| Formula | System | Theory | Remark | Reaction free energy at 25 °C [kJ mol⁻¹] |
|---|---|---|---|---|
| aqueous reaction Si(CH3)3(OSi(OH)3) + H2SO4 → Si(CH3)3(OS(O)2(OH)) + Si(OH)4 | pure water as a continuum only, non-dissociated solutes at 1 mol/L | LC-ωPBE-D3(BJ)/SMD//B3LYP-D4 | checked against only a few measurements | -6.7 |
| solution-phase reaction HF + SiF(NH2)2(NHSiH3) → SiH3(NH2) + SiF2(NH2)2 (solvent: water) | pure water as a continuum only, non-dissociated solutes at 1 mol/L | DLPNO-CCSD(T)/CBS//B3LYP-D4 plus ωB97M-V/SMD solvation | checked against only a few measurements; the continuum hydrates HF too weakly | -76.4 |
| aqueous reaction Si(CH3)3(OSi(OH)3) + H3PO4 → Si(CH3)3(OP(O)(OH)2) + Si(OH)4 | pure water as a continuum only, non-dissociated solutes at 1 mol/L | r2SCAN-D4/SMD//B3LYP-D4 | checked against only a few measurements | -3.4 |
| solution-phase reaction H3PO4 + SiH3(OH) → H2O + P(O)(OH)2(OSiH3) (solvent: water) | pure water as a continuum only, non-dissociated solutes at 1 mol/L | PBE0-D3(BJ)/SMD//B3LYP-D4 | checked against only a few measurements | 2.3 |